Simulation summary

Ni3CoMgDy(10-11) slab (space group R3m) | RPBE | DFT-RPBE adsorption energy Ead of molecularly adsorbed N2: -0.80 eV
Mg4Ca3Si4 (space group Immm) | LDA | net spin moment: 0.00 Bohr magnetons per atom
NaAlF4 (space group C2) | r2SCAN | formation energy from the elements: -3.58 eV/atom
Mn⁴⁺ in K2SiF6 compressed to 8 GPa | VASP and PySCF (embedded CASSCF) | E(²E): 2.635 eV | E_Stokes(⁴T_2): 0.354 eV | Eem: 2.408 eV
KI (space group Fm-3m) | DD-RSH-CAM with spin-orbit coupling | calculated band-gap energy: 6.39 eV [measured: band gap 6.17 eV]
Sc2HfO4I2 (space group P-3m1) | r2SCAN+D4 | mean atomic volume: 17.1 Å³/atom
BaSr3Al8 (space group P4mm) | r2SCAN | net spin moment: 0.00 Bohr magnetons per atom
Rh3B2Bi(0001) slab (space group P-6m2), another cut | r2SCAN+rVV10 | specific surface energy: 1.19 J m-2